Relaxed structures from a DFT study of an As vacancy near the interface of HfO2 on GaAs(110)

They can include metastable forms and reference structures, such as a clean host or a free molecule. Learned potentials proposed many of the starting structures, and made any amorphous part.

A periodic cell (As95Ga96H8Hf78O156, charge +3), relaxed in HSE06:
433
Lattice="11.3358 12.0234 0 -11.3358 12.0234 0 -0.0142 0.5917 27.5038" pbc="T T T"
Ga -3.135 14.299 0.082
Ga 8.203 14.288 0.09
As -10.084 12.129 0.298
As 1.249 12.127 0.306
As -4.435 16.398 0.278
As 6.899 16.39 0.283
As 1.335 4.034 0.439
Ga -8.509 14.065 0.419
Ga 2.832 14.064 0.434
As 1.332 16.055 0.437
Ga -2.637 10.36 0.466
Ga 8.697 10.37 0.461
Ga -2.827 6.15 0.623
As -3.995 8.306 0.64
As 7.338 8.314 0.643
Ga -8.685 10.149 0.555
Ga 2.657 10.149 0.568
Ga -2.827 18.187 0.619
As 1.289 8.079 0.725
As 1.294 20.099 0.72
Ga 2.624 6.029 0.791
Ga 2.626 18.048 0.788
Ga -5.51 12.211 2.144
As -1.525 2.172 2.184
Ga 5.855 12.21 2.189
As -1.515 14.199 2.178
Ga 0.013 0.229 2.385
Ga -0.029 4.074 2.442
As -7.024 10.239 2.358
As 4.315 10.246 2.365
Ga 0.023 12.253 2.399
As -7.034 14.149 2.407
As 4.305 14.139 2.413
Ga -0.022 16.114 2.446
Ga -5.685 16.209 2.38
Ga 5.666 16.191 2.4
As 4.322 6.219 2.494
Ga -5.639 8.232 2.47
Ga 5.707 8.247 2.49
As 4.327 18.227 2.49
As -1.376 22.274 2.546
As -1.375 6.133 2.557
As -1.373 10.25 2.555
As -1.374 18.165 2.553
Ga -0.081 8.194 2.696
Ga -0.081 20.231 2.687
As -4.213 12.199 4.309
As 7.083 12.197 4.344
Ga -2.826 14.234 4.256
Ga 8.52 14.177 4.29
As 1.46 4.171 4.402
Ga -8.489 10.235 4.361
Ga 2.889 10.245 4.394
As -9.906 12.24 4.421
As 1.444 12.24 4.422
Ga -8.443 14.2 4.405
Ga 2.939 14.186 4.44
As -4.252 16.204 4.388
As 1.488 16.184 4.388
As 7.082 16.166 4.413
Ga -2.846 6.128 4.491
Ga 2.869 6.191 4.473
As -4.223 8.172 4.467
As 1.481 8.218 4.545
As 7.112 8.207 4.487
Ga -2.849 10.178 4.482
Ga 8.503 10.23 4.493
Ga -2.845 18.206 4.488
Ga 2.878 18.22 4.47
As 1.471 20.228 4.55
Ga -5.951 12.217 5.951
As -1.41 2.187 6.331
As -1.358 14.205 6.271
Ga 0.008 0.193 6.434
Ga 0.034 4.166 6.392
Ga -5.633 8.182 6.432
As -7.096 10.17 6.442
As 4.269 10.213 6.423
Ga 5.708 12.2 6.368
Ga -5.628 16.229 6.394
Ga 0.083 16.246 6.378
Ga 5.702 16.192 6.438
As -1.391 6.179 6.461
As 4.287 6.195 6.48
Ga 0.055 8.165 6.524
Ga 5.691 8.214 6.465
As -1.368 10.223 6.457
Ga 0.091 12.217 6.471
As -7.082 14.249 6.487
As 4.29 14.196 6.471
As -1.388 18.215 6.456
As 4.291 18.208 6.483
Ga 0.024 20.233 6.524
As -1.391 22.228 6.481
Ga -2.482 14.67 8.331
As 1.461 4.197 8.381
Ga -8.551 10.231 8.444
Ga 2.877 10.2 8.446
As 7.122 12.191 8.367
Ga 8.529 14.201 8.354
As 1.483 16.221 8.381
As -4.274 16.254 8.448
Ga -2.795 6.139 8.466
Ga 2.889 6.184 8.495
As -4.265 8.174 8.481
As 1.469 8.182 8.516
As 7.098 8.228 8.472
Ga -2.454 9.747 8.542
Ga 8.559 10.206 8.502
As -9.963 12.207 8.493
As 1.462 12.208 8.492
Ga -8.542 14.174 8.471
Ga 2.886 14.207 8.474
As 7.092 16.193 8.455
Ga 2.889 18.229 8.496
Ga -2.796 18.272 8.461
As 1.447 20.205 8.512
As -1.359 2.209 10.338
Ga 0.076 4.186 10.375
Ga 5.694 12.195 10.35
As -1.301 14.238 10.369
Ga 0.122 16.277 10.385
As -1.387 6.167 10.463
As 4.267 6.221 10.525
Ga -5.673 8.209 10.505
Ga 5.664 8.245 10.465
As -7.205 10.141 10.484
As 4.215 10.226 10.478
Ga 0.106 12.211 10.537
As -7.141 14.239 10.483
As 4.255 14.181 10.492
Ga -5.689 16.231 10.489
Ga 5.644 16.199 10.455
As -1.391 18.212 10.457
As 4.265 18.228 10.527
Ga 0.063 20.188 10.542
As -1.34 22.191 10.517
Ga 0.127 8.088 10.564
As -1.256 10.149 10.586
Ga 0.009 24.236 10.571
Ga -5.97 12.173 10.752
As -3.999 12.183 12.116
As 7.291 12.193 12.211
Ga -2.842 14.351 12.247
As 1.53 4.188 12.341
Ga 8.501 14.308 12.261
Ga -2.931 6.191 12.373
As 1.549 16.2 12.351
Ga -2.935 18.265 12.367
As -4.299 8.207 12.481
As 7.033 8.244 12.462
Ga -2.758 10.075 12.535
Ga 8.577 10.133 12.512
Ga 2.756 10.216 12.505
As -4.301 16.247 12.461
As 7.03 16.217 12.45
As 1.487 8.113 12.602
Ga -8.651 10.2 12.569
Ga -8.465 14.167 12.646
Ga 2.931 14.156 12.593
As 1.442 20.124 12.589
Ga 2.998 6.141 12.674
As -9.99 12.238 12.666
As 1.376 12.24 12.659
Ga 2.988 18.177 12.669
Ga -5.607 12.107 13.931
Ga 5.69 12.11 13.944
As -1.318 2.359 14.205
Ga -0.002 4.509 14.17
As -1.325 14.375 14.181
Ga -0.004 16.539 14.156
As -1.658 6.249 14.415
Ga -0.151 8.198 14.435
As 4.171 10.241 14.413
As -7.133 10.25 14.396
As -1.664 18.27 14.412
Ga -0.167 20.225 14.443
Ga -5.69 8.237 14.535
Ga 5.658 8.26 14.52
As -6.946 14.078 14.546
Ga 5.699 16.186 14.548
Ga -0.221 12.25 14.646
As 4.354 14.091 14.569
Ga -5.64 16.201 14.563
As -1.535 10.205 14.675
Ga 11.097 12.245 14.664
As -1.549 22.224 14.685
As 4.311 6.197 14.759
As 4.298 18.209 14.758
H -2.38 14.454 15.262
H 8.971 14.465 15.294
O 1.175 5.082 15.427
O 1.159 17.091 15.435
O -4.786 11.705 15.56
O 6.478 11.692 15.607
H -4.71 8.473 15.728
H 6.621 8.475 15.732
O -4.317 16.155 15.964
O 7.015 16.158 15.967
O 0.396 8.04 16.315
O 0.397 20.056 16.318
O 0.071 0.748 16.52
O 0.075 12.774 16.506
Hf 4.365 11.948 16.632
Hf -6.977 11.959 16.627
Hf -3.015 5.63 16.751
Hf 1.563 6.271 16.844
Hf -3.012 17.657 16.752
Hf 1.563 18.289 16.841
O -2.68 7.893 17.215
O -2.678 19.917 17.215
O -2.29 3.828 17.32
O -2.284 15.852 17.311
Hf -1.105 21.098 17.347
O -4.812 6.31 17.44
Hf -1.103 9.067 17.354
Hf -4.101 11.621 17.376
Hf 7.226 11.622 17.396
O -5.483 13.223 17.448
O -4.81 18.33 17.439
O -8.597 10.784 17.478
O 2.731 10.777 17.486
O -8.268 13.247 17.451
O 3.072 13.237 17.465
O 5.851 13.229 17.473
O 3.233 7.501 17.634
Hf -4.416 14.898 17.631
Hf 6.918 14.9 17.636
O 3.235 19.526 17.631
Hf -0.956 2.352 17.671
O 2.887 4.934 17.713
O -5.966 10.53 17.737
O -2.812 13.348 17.694
O 8.526 13.345 17.704
Hf -0.954 14.376 17.673
O 2.889 16.957 17.712
O 5.363 10.527 17.776
O -2.36 10.666 17.805
O 8.972 10.666 17.819
O -6.25 15.816 17.857
O 5.088 15.821 17.866
O 0.221 5.557 18.047
Hf 4.634 5.952 18.025
Hf 4.634 17.974 18.029
Hf -10.045 12.216 18.067
Hf 1.292 12.217 18.064
O 0.226 17.581 18.055
O 1.074 2.479 18.214
O 1.075 14.498 18.212
Hf -8.138 15.063 18.394
Hf 3.202 15.06 18.392
Hf -7.634 9.314 18.474
Hf 3.695 9.313 18.483
O -2.624 5.965 18.749
O 0.053 10.434 18.679
O -2.623 17.989 18.748
O 0.063 22.462 18.672
Hf -3.921 7.58 18.937
Hf -3.922 19.604 18.935
O -0.708 7.954 19.064
O -0.526 12.969 19.134
O 10.813 12.975 19.141
O -0.707 19.983 19.061
O -6.063 7.767 19.234
O 5.271 7.762 19.234
O -4.086 11.795 19.48
O 7.249 11.8 19.495
Hf -2.015 11.708 19.602
Hf 9.319 11.718 19.605
O -0.922 3.476 19.682
Hf -0.793 5.943 19.652
O -4.185 15.251 19.664
O 7.149 15.252 19.669
O -0.924 15.49 19.676
Hf -0.792 17.977 19.653
O 2.148 9.09 19.869
O -3.653 9.287 19.878
O 7.672 9.285 19.88
O 2.154 21.12 19.861
O -9.399 12.721 19.985
O 1.931 12.715 19.987
O -7 14.182 20.043
O 4.332 14.18 20.048
O -6.429 17.263 19.989
O 4.905 17.266 19.994
O 2.242 3.767 20.056
O 2.242 15.787 20.053
O -7.118 10.369 20.206
O 4.203 10.37 20.222
Hf 0.717 2.423 20.446
Hf 0.159 9.174 20.383
Hf 0.718 14.444 20.445
Hf 0.162 21.203 20.376
Hf -5.055 10.491 20.656
Hf 6.272 10.49 20.656
O -4.095 6.831 20.832
O -4.095 18.851 20.829
Hf -2.566 3.405 20.938
Hf -2.564 15.425 20.933
O 0.664 6.384 21.05
O -2.402 13.282 20.978
O 8.934 13.288 20.982
Hf -5.814 15.488 20.973
Hf 5.52 15.486 20.976
O 0.667 18.408 21.05
O -1.216 10.613 21.089
O -1.216 22.636 21.083
O -1.939 5.296 21.232
Hf -7.843 12.628 21.246
Hf 3.488 12.622 21.248
O -1.937 17.315 21.229
Hf 5.253 6.813 21.261
Hf 5.254 18.837 21.264
O 3.284 7.075 21.454
O 3.285 19.101 21.452
Hf 2.264 5.17 21.57
O -5.912 12.117 21.612
O 5.419 12.116 21.618
Hf 2.265 17.191 21.567
O -1.283 8.057 21.685
Hf -8.214 9.173 21.738
Hf 3.117 9.171 21.747
O -1.281 20.08 21.68
O -6.052 8.837 21.884
O 5.282 8.834 21.885
O 0.16 1.294 22.092
O 0.899 3.698 22.125
O 0.158 13.316 22.092
O 0.899 15.719 22.122
O -4.124 16.36 22.116
O 7.21 16.362 22.121
O 1.136 8.924 22.236
O 1.14 20.95 22.228
O -3.81 10.856 22.346
O 7.521 10.852 22.347
O -7.232 16.303 22.25
O 4.101 16.302 22.252
Hf -3.169 6.265 22.586
O -8.277 11.069 22.559
O 3.054 11.068 22.57
O -8.444 13.896 22.596
O 2.888 13.891 22.599
Hf -3.167 18.288 22.581
Hf -2.144 9.583 22.744
O -5.41 14.346 22.719
O 5.924 14.346 22.721
Hf -2.144 21.607 22.738
O -2.028 2.999 22.862
Hf -1.672 12.929 22.872
Hf 9.664 12.934 22.875
O -2.028 15.018 22.858
Hf 0.192 7.252 23.061
Hf 0.196 19.278 23.056
O -5.468 6.516 23.185
O -5.465 18.538 23.182
O -3.596 8.272 23.337
O -3.593 20.293 23.334
O 1.773 5.904 23.385
Hf -5.081 12.277 23.407
Hf 6.255 12.276 23.41
O 1.773 17.926 23.383
O -1.356 6.063 23.622
O -1.353 18.09 23.617
Hf 0.952 14.434 23.749
Hf 0.954 2.412 23.751
O -1.311 11.149 23.803
O -1.309 23.174 23.797
Hf -5.532 8.658 23.915
Hf 5.807 8.658 23.913
O -7.807 8.85 23.946
O 3.529 8.843 23.949
Hf -7.117 15.065 23.968
Hf 4.218 15.064 23.97
Hf -3.752 15.21 24.004
Hf 7.583 15.21 24.01
O -3.431 13.167 24.051
O 7.905 13.167 24.05
O -1.088 8.604 24.185
O -1.085 20.63 24.179
O -5.799 10.61 24.308
O 5.534 10.609 24.31
O -3.532 5.323 24.482
O -6.747 12.978 24.49
O 4.589 12.979 24.493
O -3.529 17.344 24.477
O -0.619 1.45 24.618
Hf -7.918 11.378 24.551
Hf 3.418 11.382 24.559
O -0.62 13.472 24.616
O -9.619 12.431 24.671
O 1.715 12.432 24.68
O 2.422 3.219 24.849
O 3.998 5.046 24.786
O 2.42 15.243 24.847
O 3.998 17.069 24.786
O 0.181 4.234 24.905
O 0.179 16.258 24.902
O -5.422 15.567 25.02
O 5.912 15.568 25.023
O 0.876 7.282 25.173
Hf -5.528 17.714 25.181
Hf 5.806 17.713 25.189
O 0.878 19.307 25.169
Hf 2.025 5.255 25.284
O 0.949 9.869 25.347
Hf 2.024 17.277 25.281
O 0.954 21.893 25.343
Hf -1.527 5.09 25.372
Hf -0.037 11.67 25.395
Hf -1.526 17.117 25.368
Hf -0.036 23.692 25.389
O -5.65 7.629 25.563
O 5.691 7.627 25.56
Hf 2.545 8.541 25.664
Hf 2.547 20.562 25.662
O -2.527 3.377 25.791
O -2.527 15.403 25.791
Hf -0.606 8.57 26.081
Hf -0.605 20.597 26.076
O -7.925 10.314 26.313
O 3.407 10.314 26.317
O 3.103 6.774 26.425
O 3.103 18.795 26.423
O -1.6 6.777 26.574
O -1.332 10.43 26.608
O -1.6 18.804 26.569
O -1.329 22.454 26.598
H -7.432 14.631 26.8
H 3.889 14.628 26.796
H -4.907 8.835 26.947
H 6.42 8.841 26.954
As -4.291 12.723 27.487
As 7.032 12.723 27.496

A periodic cell (As95Ga96H8Hf78O156, charge +2, net moment 1 μB), relaxed in HSE06:
433
Lattice="11.3358 12.0234 0 -11.3358 12.0234 0 -0.0142 0.5917 27.5038" pbc="T T T"
As -4.285 12.134 0.018
As 7.047 12.133 -0.003
Ga -3.137 14.3 0.094
Ga 8.204 14.29 0.096
As -10.084 12.129 0.302
As 1.244 12.128 0.309
As -4.437 16.401 0.283
As 6.897 16.392 0.285
As 1.334 4.034 0.441
Ga -8.506 14.065 0.428
Ga 2.827 14.065 0.438
As 1.326 16.057 0.44
Ga -2.64 10.362 0.475
Ga 8.697 10.371 0.468
Ga -2.829 6.152 0.627
As -3.998 8.307 0.647
As 7.336 8.315 0.648
Ga -8.68 10.152 0.563
Ga 2.654 10.15 0.571
Ga -2.827 18.188 0.626
As 1.284 8.079 0.726
As 1.293 20.102 0.722
Ga 2.623 6.029 0.795
Ga 2.624 18.048 0.793
As -1.524 2.173 2.189
Ga -5.507 12.213 2.195
Ga 5.851 12.21 2.195
As -1.523 14.199 2.189
Ga 0.016 0.229 2.393
As -7.024 10.24 2.37
As 4.31 10.246 2.369
Ga 0.016 12.252 2.404
As -7.035 14.149 2.417
As 4.3 14.14 2.417
Ga -5.684 16.209 2.393
Ga 5.662 16.192 2.406
Ga -0.027 4.076 2.451
As 4.317 6.219 2.501
Ga -5.64 8.233 2.486
Ga 5.703 8.246 2.497
Ga -0.027 16.111 2.455
As 4.321 18.227 2.498
As -1.378 6.133 2.562
As -1.379 10.249 2.563
As -1.375 18.165 2.559
As -1.376 22.274 2.55
Ga -0.085 8.196 2.703
Ga -0.078 20.231 2.697
As 7.082 12.197 4.348
Ga -2.831 14.215 4.276
Ga 8.52 14.178 4.296
As 1.463 4.164 4.409
Ga -8.475 10.244 4.382
Ga 2.881 10.244 4.4
As -9.905 12.24 4.429
As -4.234 12.2 4.373
As 1.436 12.239 4.427
Ga -8.43 14.19 4.424
Ga 2.931 14.186 4.446
As -4.255 16.196 4.401
As 1.475 16.18 4.401
As 7.08 16.167 4.417
Ga -2.853 6.136 4.498
Ga 2.86 6.192 4.483
As -4.228 8.179 4.481
As 7.109 8.206 4.492
Ga -2.853 10.195 4.497
Ga 8.502 10.229 4.5
Ga -2.852 18.198 4.494
Ga 2.869 18.216 4.481
As 1.47 8.22 4.556
As 1.474 20.233 4.557
Ga -5.847 12.214 6.173
As -1.409 2.185 6.336
As -1.379 14.199 6.295
Ga 0.032 4.169 6.397
Ga -5.646 8.187 6.45
As 4.265 10.213 6.427
Ga 5.704 12.2 6.372
Ga -5.639 16.221 6.41
Ga 0.061 16.233 6.393
Ga 5.696 16.192 6.443
Ga 0.017 0.193 6.45
As -1.396 6.18 6.465
As 4.282 6.195 6.485
Ga 0.035 8.176 6.537
Ga 5.685 8.212 6.471
As -7.096 10.176 6.455
As -1.387 10.226 6.475
Ga 0.07 12.215 6.472
As -7.083 14.242 6.499
As 4.285 14.194 6.475
As -1.394 18.213 6.46
As 4.284 18.206 6.488
Ga 0.022 20.229 6.529
As -1.389 22.229 6.486
Ga -2.583 14.551 8.347
As 1.457 4.197 8.386
Ga 2.866 10.204 8.45
As 7.121 12.19 8.369
Ga 8.527 14.204 8.357
As 1.473 16.215 8.386
Ga -2.802 6.153 8.469
Ga 2.88 6.186 8.501
As -4.271 8.174 8.487
As 1.461 8.186 8.518
As 7.098 8.221 8.473
Ga -2.564 9.867 8.548
Ga -8.529 10.213 8.467
Ga 8.556 10.2 8.505
As -9.939 12.207 8.494
As 1.447 12.207 8.494
Ga -8.519 14.19 8.495
Ga 2.875 14.201 8.477
As -4.279 16.247 8.454
As 7.091 16.197 8.457
Ga 2.879 18.224 8.503
Ga -2.802 18.254 8.464
As 1.442 20.203 8.516
As -1.356 2.208 10.338
Ga -5.691 12.17 10.321
Ga 0.073 4.192 10.378
Ga 5.69 12.194 10.351
As -1.327 14.226 10.37
Ga 0.097 16.26 10.38
As -1.395 6.169 10.465
As 4.266 6.22 10.526
Ga -5.696 8.227 10.497
Ga 5.661 8.242 10.464
As -7.143 10.205 10.466
As 4.212 10.224 10.478
Ga 0.081 12.209 10.54
As -7.083 14.179 10.468
As 4.251 14.181 10.492
Ga -5.714 16.21 10.479
Ga 5.64 16.201 10.455
As -1.398 18.207 10.46
As 4.263 18.228 10.53
Ga 0.06 20.179 10.542
As -1.337 22.19 10.515
Ga 0.099 8.104 10.552
As -1.285 10.158 10.575
Ga 0.02 24.235 10.558
As -4.035 12.181 12.13
As 7.29 12.192 12.212
As 1.547 4.17 12.329
Ga -2.854 14.316 12.26
Ga 8.502 14.308 12.259
As 1.537 16.196 12.346
Ga -2.941 6.204 12.373
As -4.303 16.233 12.45
As 7.031 16.219 12.45
Ga -2.944 18.252 12.368
As -4.302 8.222 12.472
As 7.033 8.241 12.462
Ga -2.772 10.112 12.533
Ga 8.579 10.13 12.509
Ga -8.607 10.216 12.523
Ga 2.75 10.213 12.503
As 1.474 8.114 12.591
As -9.975 12.235 12.65
Ga -8.421 14.143 12.601
Ga 2.923 14.155 12.592
As 1.459 20.14 12.576
Ga 2.989 6.141 12.667
As 1.372 12.236 12.655
Ga 2.979 18.174 12.664
Ga -5.637 12.095 13.905
Ga 5.687 12.107 13.94
As -1.308 2.354 14.199
Ga 0.012 4.502 14.155
As -1.325 14.372 14.189
Ga -0.007 16.534 14.157
As -1.652 6.24 14.41
Ga -0.155 8.197 14.43
As -7.152 10.238 14.402
As 4.168 10.238 14.413
As -1.661 18.275 14.409
Ga -0.153 20.23 14.431
Ga -5.688 8.241 14.524
Ga 5.655 8.255 14.517
As -6.955 14.077 14.543
Ga -5.638 16.194 14.547
Ga 5.696 16.186 14.543
Ga -0.219 12.246 14.642
Ga 11.116 12.243 14.646
As 4.351 14.088 14.567
As -1.536 10.203 14.678
As -1.538 22.226 14.681
As 4.309 6.191 14.757
As 4.297 18.208 14.756
H -2.373 14.44 15.278
H 8.988 14.454 15.297
O 1.176 5.081 15.424
O 1.156 17.087 15.437
O -4.819 11.705 15.565
O 6.476 11.692 15.607
H -4.72 8.469 15.73
H 6.617 8.475 15.73
O -4.318 16.157 15.964
O 7.015 16.158 15.966
O 0.398 8.037 16.314
O 0.4 20.055 16.316
O 0.076 0.747 16.516
O 0.077 12.772 16.509
Hf 4.365 11.949 16.628
Hf -6.972 11.959 16.613
Hf -3.012 5.628 16.745
Hf -3.011 17.654 16.745
Hf 1.565 6.272 16.836
Hf 1.564 18.29 16.835
O -2.678 7.894 17.213
O -2.678 19.92 17.214
O -2.286 3.827 17.316
Hf -1.103 9.07 17.345
O -2.283 15.851 17.311
Hf -1.104 21.099 17.339
O -4.809 6.309 17.44
Hf -4.106 11.62 17.369
Hf 7.226 11.623 17.394
O -4.808 18.332 17.438
O -8.6 10.784 17.476
O 2.732 10.777 17.485
O -8.263 13.246 17.451
O -5.481 13.226 17.452
O 3.074 13.238 17.467
O 5.853 13.23 17.474
O 3.234 7.503 17.633
Hf -4.416 14.899 17.628
Hf 6.919 14.901 17.633
O 3.236 19.528 17.631
Hf -0.953 2.349 17.66
O 2.888 4.935 17.712
O -5.968 10.53 17.741
O -2.809 13.346 17.695
O 8.528 13.345 17.701
Hf -0.953 14.372 17.664
O 2.89 16.958 17.712
O 5.364 10.529 17.778
O -2.364 10.665 17.806
O 8.972 10.665 17.816
O -6.248 15.818 17.858
O 5.089 15.821 17.866
O 0.225 5.559 18.045
Hf 4.634 5.953 18.019
Hf 4.635 17.977 18.023
Hf -10.041 12.219 18.062
Hf 1.293 12.217 18.064
O 0.232 17.584 18.057
O 1.076 2.481 18.21
O 1.075 14.499 18.212
Hf -8.135 15.064 18.391
Hf 3.203 15.061 18.391
Hf -7.635 9.318 18.469
Hf 3.696 9.314 18.481
O -2.622 5.964 18.745
O 0.054 10.435 18.675
O -2.62 17.989 18.744
O 0.058 22.465 18.674
Hf -3.918 7.579 18.932
Hf -3.92 19.603 18.931
O -0.521 0.955 19.136
O -0.709 7.955 19.062
O -0.525 12.971 19.133
O -0.707 19.983 19.06
O -6.062 7.766 19.232
O 5.272 7.763 19.233
O -4.088 11.796 19.478
O 7.254 11.8 19.494
Hf -0.792 5.943 19.648
Hf -2.018 11.712 19.596
Hf 9.325 11.717 19.6
O -0.921 3.478 19.679
O -4.185 15.253 19.663
O 7.151 15.253 19.668
O -0.923 15.493 19.676
Hf -0.792 17.976 19.65
O 2.148 9.092 19.868
O -3.657 9.286 19.879
O 7.671 9.284 19.879
O 2.152 21.122 19.861
O -9.399 12.722 19.983
O 1.931 12.716 19.988
O -7 14.183 20.044
O 4.332 14.181 20.049
O -6.429 17.265 19.988
O 4.905 17.267 19.992
O 2.243 3.767 20.055
O 2.243 15.788 20.054
O -7.121 10.37 20.206
O 4.204 10.37 20.221
Hf 0.717 2.425 20.442
Hf 0.157 9.176 20.379
Hf 0.717 14.445 20.442
Hf 0.161 21.203 20.375
Hf -5.056 10.492 20.651
Hf 6.274 10.491 20.653
O -4.093 6.829 20.829
O -4.093 18.851 20.827
Hf -2.565 3.406 20.935
Hf -2.565 15.426 20.932
O 0.664 6.383 21.049
O -2.404 13.284 20.976
O 8.937 13.288 20.979
Hf -5.813 15.49 20.973
Hf 5.521 15.488 20.975
O -1.219 10.614 21.084
O 0.665 18.408 21.051
O -1.217 22.637 21.083
O -1.939 5.297 21.23
Hf -7.844 12.628 21.245
Hf 3.488 12.623 21.248
O -1.937 17.317 21.229
Hf 5.254 6.815 21.258
Hf 5.255 18.84 21.258
O 3.285 7.076 21.454
O 3.285 19.101 21.453
Hf 2.264 5.17 21.57
O -5.914 12.118 21.612
O 5.419 12.116 21.616
Hf 2.265 17.192 21.568
O -1.284 8.058 21.684
Hf -8.216 9.174 21.736
Hf 3.116 9.172 21.746
O -1.283 20.081 21.681
O -6.054 8.838 21.882
O 5.281 8.835 21.884
O 0.161 1.295 22.09
O 0.899 3.698 22.123
O 0.157 13.317 22.09
O 0.899 15.72 22.121
O -4.124 16.361 22.117
O 7.211 16.362 22.12
O 1.135 8.925 22.233
O 1.139 20.95 22.227
O -3.81 10.859 22.343
O 7.521 10.852 22.347
O -7.233 16.303 22.251
O 4.1 16.3 22.252
Hf -3.169 6.265 22.583
O -8.278 11.07 22.559
O 3.053 11.069 22.568
O -8.444 13.896 22.596
O 2.887 13.892 22.599
Hf -3.167 18.288 22.581
Hf -2.145 9.584 22.741
O -5.41 14.347 22.718
O 5.924 14.346 22.719
Hf -2.144 21.608 22.74
O -2.027 2.999 22.86
Hf -1.673 12.929 22.87
Hf 9.665 12.934 22.872
O -2.029 15.018 22.857
Hf 0.192 7.253 23.06
Hf 0.195 19.278 23.058
O -5.468 6.517 23.181
O -5.465 18.539 23.18
O -3.597 8.274 23.334
O -3.594 20.294 23.335
O 1.772 5.904 23.385
Hf -5.081 12.278 23.405
Hf 6.254 12.277 23.408
O 1.773 17.926 23.384
O -1.357 6.064 23.621
O -1.354 18.09 23.62
Hf 0.954 2.412 23.748
Hf 0.951 14.435 23.748
O -1.312 11.149 23.801
O -1.309 23.175 23.797
Hf -5.534 8.657 23.913
Hf 5.806 8.658 23.913
O -7.809 8.852 23.948
O 3.526 8.847 23.951
O 7.906 13.167 24.047
Hf -7.117 15.065 23.969
Hf 4.218 15.065 23.97
Hf -3.751 15.209 24.006
Hf 7.585 15.21 24.009
O -3.432 13.166 24.052
O -1.09 8.605 24.184
O -1.085 20.631 24.18
O -5.797 10.61 24.307
O 5.534 10.609 24.309
O -3.533 5.323 24.48
O -6.747 12.977 24.489
O 4.588 12.979 24.491
O -3.53 17.344 24.477
O -0.617 1.45 24.615
Hf -7.918 11.376 24.552
Hf 3.417 11.381 24.558
O -0.621 13.472 24.614
O -9.618 12.431 24.67
O 1.714 12.432 24.678
O 2.421 3.22 24.847
O 3.998 5.047 24.788
O 2.419 15.244 24.845
O 3.998 17.069 24.788
O 0.18 4.236 24.905
O 0.177 16.259 24.903
O -5.422 15.567 25.02
O 5.912 15.567 25.02
O 0.874 7.283 25.172
Hf -5.528 17.713 25.184
Hf 5.807 17.712 25.189
O 0.878 19.308 25.169
Hf 2.024 5.256 25.286
O 0.945 9.871 25.347
Hf 2.023 17.278 25.284
O 0.954 21.895 25.343
Hf -1.528 5.092 25.373
Hf -0.039 11.672 25.397
Hf -1.528 17.118 25.372
Hf -0.035 23.693 25.392
O -5.651 7.628 25.561
O 5.689 7.627 25.559
Hf 2.541 8.543 25.668
Hf 2.546 20.564 25.667
O -2.528 3.379 25.79
O -2.529 15.403 25.794
Hf -0.61 8.573 26.082
Hf -0.605 20.598 26.079
O -7.924 10.315 26.315
O 3.404 10.316 26.317
O 3.1 6.776 26.425
O 3.101 18.794 26.425
O -1.602 6.779 26.573
O -1.336 10.432 26.607
O -1.601 18.806 26.57
O -1.329 22.455 26.599
H -7.436 14.634 26.801
H 3.882 14.629 26.797
H -4.91 8.838 26.954
H 6.422 8.841 26.957
